compound, symmetry, case, functional, average distance from Zr to its 16 nearest neighbors [Å]
CaZrIr4, "Pmma, orthorhombic", 2 + 2 superlattice, PBEsol, 3.084